EV93 predicts that Au1 Cl3 Li4 (Pm-3m, #221) has a mean electronic dielectric constant ε∞ of 3.729, a long-wavelength index of refraction (isotropic average) of 1.931 and a birefringence n∥ − n⊥ relative to the optic axis of 0.000. mTASK predicts that KNaNb2O6 (Pm) (-2.25% biaxial strain in the (001) plane, other dimensions held) has a computed minimum direct band gap of 3.779 eV. HSE06 predicts that Hg1 Pd10 Zn1 (C2/m, #12) has a V/N of 15 Å³/atom. HSE06 gives In2AlPTe3 (Cm) an effective mass of electrons of 0.14 m_e.